Simulation summary

formula  functional  remark  ΔE_sub (W from W(s), Al to Al(s)) [eV]  segregation energy ΔE_seg referenced to a like site 4.7 Å beneath the surface (negative values favour this site) [eV]
substitutional W atom in the top layer of Al(111)  r2SCAN+rVV10 on rescaled rev-vdW-DF2 geometries  the same calculation in rev-vdW-DF2 missed its lab check on pure metals  0.43  0.89